{"compound": "rhombohedral MgNi₄Ti₃", "space_group": "R3̄m, no. 166", "method": "r2SCAN", "bulk modulus B [GPa]": 144}
{"compound": "rhombohedral octalithium plumbate", "space_group": "R3̄, no. 148", "method": "r2SCAN", "bulk modulus B [GPa]": 91}
{"compound": "WGe2", "space_group": "I4/mmm", "method": "r2SCAN", "bulk modulus B [GPa]": 191}
{"compound": "tetragonal lithium chromium titanium oxide", "space_group": "P4₃22, no. 95", "method": "r2SCAN+U", "bulk modulus B [GPa]": 137}
{"compound": "hexagonal NaPt₂Se₃", "space_group": "P6₃mc, no. 186", "method": "r2SCAN", "bulk modulus B [GPa]": 37}
{"compound": "orthorhombic Sb₂Tc", "space_group": "Pnnm, no. 58", "method": "r2SCAN", "bulk modulus B [GPa]": 113}
{"compound": "orthorhombic LaNi₄Rh", "space_group": "Cmmm, no. 65", "method": "r2SCAN", "bulk modulus B [GPa]": 153}
{"compound": "Sr5Nb5O17", "space_group": "Pnnm", "method": "r2SCAN", "bulk modulus B [GPa]": 118}
{"compound": "hexagonal Pb₃TeZr₅", "space_group": "P6₃/mcm, no. 193", "method": "r2SCAN", "bulk modulus B [GPa]": 102}
{"compound": "trigonal O₆RbSbTe", "space_group": "P312, no. 149", "method": "r2SCAN", "bulk modulus B [GPa]": 57}
{"compound": "Sc2CuAl3", "space_group": "R-3m", "method": "r2SCAN", "bulk modulus B [GPa]": 101}
{"compound": "tetragonal lithium calcium germanate", "space_group": "I4̄2m, no. 121", "method": "r2SCAN", "bulk modulus B [GPa]": 93}
{"compound": "BaP4Te2", "space_group": "Pnma", "method": "r2SCAN+rVV10", "bulk modulus B [GPa]": 35}
{"compound": "tetragonal B₂Mo₃", "space_group": "P4/mbm, no. 127", "method": "r2SCAN", "bulk modulus B [GPa]": 315}
{"compound": "hexagonal KNd₃Te₄", "space_group": "P6₃/mmc, no. 194", "method": "r2SCAN+rVV10", "bulk modulus B [GPa]": 42}
{"compound": "AgZn2BO4", "space_group": "Pmn21", "method": "r2SCAN", "bulk modulus B [GPa]": 164}
{"compound": "hexagonal BCo₄Gd", "space_group": "P6/mmm, no. 191", "method": "r2SCAN", "bulk modulus B [GPa]": 160}
{"compound": "monoclinic Sc₃Se₂Te₂", "space_group": "C2/m, no. 12", "method": "r2SCAN+rVV10", "bulk modulus B [GPa]": 57}
{"compound": "Sr4Ti3O10", "space_group": "I4/mmm", "method": "r2SCAN+rVV10", "bulk modulus B [GPa]": 167}
{"compound": "triclinic Al₂H₄O₉Si₂", "space_group": "P1, no. 1", "observed": "bulk modulus = 47.9 GPa (kaolinite)", "method": "r2SCAN+D4", "bulk modulus B [GPa]": 69}
{"compound": "monoclinic GeInNi₂", "space_group": "P2₁/m, no. 11", "method": "r2SCAN", "bulk modulus B [GPa]": 124}
{"compound": "rhombohedral GaGe₃Rh₄", "space_group": "R3, no. 146", "method": "r2SCAN", "bulk modulus B [GPa]": 145}
{"compound": "cubic BaGaPd", "space_group": "P2₁3, no. 198", "method": "r2SCAN", "bulk modulus B [GPa]": 49}
{"compound": "cubic trimagnesium dinitride", "space_group": "Ia3̄, no. 206", "method": "r2SCAN+rVV10", "bulk modulus B [GPa]": 121}
{"compound": "cubic MgZr₃", "space_group": "Pm3̄n, no. 223", "method": "r2SCAN", "bulk modulus B [GPa]": 82}
{"compound": "tetragonal CdSb₄Sn₂Zn", "space_group": "I4̄, no. 82", "method": "r2SCAN", "bulk modulus B [GPa]": 45}
{"compound": "monoclinic MoO₆Y₂", "space_group": "C2/c, no. 15", "method": "r2SCAN", "bulk modulus B [GPa]": 126}
{"compound": "cubic Laves phase Co₂Nb", "method": "r2SCAN", "bulk modulus B [GPa]": 211}
{"compound": "orthorhombic AlCdCuS₃", "space_group": "C222₁, no. 20", "method": "r2SCAN", "bulk modulus B [GPa]": 76}
{"compound": "tetragonal Hf₃O₁₂Ra₄Ti", "space_group": "P4/mmm, no. 123", "method": "r2SCAN", "bulk modulus B [GPa]": 168}
{"compound": "orthorhombic BaLi₆Pt₆", "space_group": "Immm, no. 71", "method": "r2SCAN", "bulk modulus B [GPa]": 90}
{"compound": "trigonal GeInSe₃", "space_group": "P3̄1m, no. 162", "method": "r2SCAN", "bulk modulus B [GPa]": 23}